First-principles data

compound & system & theory & remark & result \\
\hline
S diffusion along the coincidence interface of Cu(111) with Al-terminated wurtzite AlN(0001) & matched at 13:9 surface cells, rotated by 13.9°, AlN strained by -2.2% and -2.2% & r2SCAN meta-GGA & this method missed its lab check; an idealized interface & Q along [$\bar{1}$01] (formation + migration) 1.92 eV; Q along [1$\bar{2}$1] (formation + migration) 1.92 eV; activation energy in the easiest direction minus the bulk value 0.45 eV; activation energy of the triple product sδD_gb minus that of bulk diffusion (easiest direction) -0.93 eV \\
gas-phase dissociative electron attachment e⁻ + SiMe3(hfac) → SiMe3⁻ + hfac & hfac: hexafluoroacetylacetonato & B2GP-PLYP-D3(BJ)//ωB97X-D3(BJ) & not checked against measurements & thermodynamic threshold energy at 0 K 3.98 eV \\
the reaction Al(CH3)3* + RuF5* → Al(CH3)3F* + RuF4* on Al/Ru-terminated RuAl(110) & - & r2SCAN+rVV10//rev-vdW-DF2 & the same calculation in rev-vdW-DF2 missed its lab check; only an estimate, as no saddle converged; the slab's lower magnetic state isn't used & energy barrier measured from the isolated adsorbed reactants 0.77 eV \\
bare Ru(0001) & Hf atom (bonded to O and 7 C, and to 3 Ru of the surface) of intact adsorbed Hf(MeCp)2Me(OMe), coverage 0.63 per nm² & r2SCAN on r2SCAN+rVV10 geometries & partly dissociated, with a bond stretched by over 18%; at best metastable, as a reacted form is lower & atoms-in-molecules (AIM) charge on Hf in the ground state 2.04 e; Bader charge of Hf with the core hole (hole charge included) 1.77 e; increase in the adsorbate's Bader electron population with the core hole (an overestimate of the charge transfer) 1.04 \\
P monomer on monolayer WS$_{2}$ & - & r2SCAN+rVV10 & - & nearest-neighbour distance to S at the preferred adsorption site 2.02 Å; vertical distance above the outermost atom of the clean surface, at the minimum-energy site 2.01 Å; Bader charge at the lowest-energy site 0.31 e; unsigned Hirshfeld spin moment of the adatom in its ground-state adsorption site 0.76 μB \\
O vacancy with 2 N in place of 2 O beside it near the interface of orthorhombic Hf0.5Zr0.5O2(100) on amorphous Al2O3 & 0.7 Å into the amorphous Al2O3 from interface 1 & HSE06 hybrid DFT & one site in one model; this method missed its lab check & isotropic HFCC (14N) of the atom with the largest spin population, charge state +1 20.2 MHz \\
fully strained Al$_{0.25}$Ga$_{0.75}$N on (0001) GaN & N atom (bonded to 4 Ga at 1.92 to 1.97 Å; 3.2 Å from the defect's centre; 4.2 Å into the GaN from the interface at the Ga face (0001) of GaN) at an N vacancy (charge -1; 4.2 Å into the GaN from the interface at the Ga face (0001) of GaN) in a stack & PBEsol ΔSCF on HSE06 geometries & atoms' shifts narrowly missed their lab check; one small model of the interface; the alloy is an ordered stand-in & N 1s XPS chemical shift relative to the average binding energy inside defect-free GaN -0.54 eV; ΔE$_{init}$(N 1s) relative to the mean binding energy inside defect-free GaN -0.42 eV; N 1s core-level shift due to final-state screening, measured from the interior average of the GaN with the defect absent -0.12 eV \\
the gas-phase dissociation NbEtCl4 → NbEtCl3 + Cl & - & CCSD(T)//ωB97X-D3(BJ) & not checked against measurements; some of this molecule's thresholds have a large triples correction & bond dissociation energy (BDE) at 0 K 3.21 eV \\
clean β-Mo$_{2}$N(001) slab & ordered monolayer of the amine C4H11N (R-NH2 → RNH2*, R = butyl), 3.69 molecules per nm², 2 per cell & rev-vdW-DF2 & r2SCAN+rVV10's magnetism here may be an artefact & no. of gauche bonds in tails 0 per cell; mean molecule–substrate bond count 1 per molecule; average N–Mo bond length (molecule–surface) 2.29 Å \\
a-Al$_{2}$O$_{3}$/a-InGaZnO$_{4}$ stack & Al atom (bonded to 4 O at 1.76 to 2.19 Å and 1 S at 2.16 Å; bonded to the added S; 3.1 Å into the amorphous Al2O3 from the interface) at an O vacancy with added S (charge 0; 5.3 Å into the amorphous Al2O3 from the interface) in a stack & HSE06 ΔSCF & atoms' shifts narrowly missed their lab check; one small model of the interface; the frozen core made Al's shifts 12% off in test molecules & Al 2p CLS vs. the same atom with the defect absent -0.30 eV \\
(100) surface of silicon, initially bare with p(2×2) buckled dimers, after addition of 13.5 fluorine atoms per square nanometer & one impact of a neutral 25 eV Kr atom, incident along the normal, on a line that passes 0.72 Å from F 1.0 Å above the top and 1.81 Å from Si 0.2 Å below the top, slab at 0 K, at the moment of the greatest force on the projectile & r2SCAN meta-GGA & not checked against measurements; one trajectory, not a mean & E$_{pot}$ − E$_{pot}$(slab at rest, projectile at ∞) 6.53 eV \\
amorphous Al$_{2}$O$_{3}$ film with TiN(001) top and bottom electrodes and 5.2 × 10¹⁴ cm⁻² of extra oxygen & N atom (bonded to 5 Ti at 2.04 to 2.20 Å; 2.3 Å from the defect's centre; in the electrode's outer plane) at Si on Al's site (2.2 Å into the amorphous Al2O3 from the electrode's outer plane) in a stack & r2SCAN meta-GGA & one small model of the interface; the stack has a lower, rebuilt form & nitrogen net charge from Bader partitioning of the ground-state density -1.75 e \\